Computed values

Compound & Symmetry & Theory & Remark & Energy of mixing from Cs2MnF2Cl4 and K2MnF2Cl4 in the I4/mmm structure [meV/atom] \\
\hline
CsKMnF2Cl4 & I-4m2 & WC & doubtful: the cell and its end members may not have kept one structure & 8.740 \\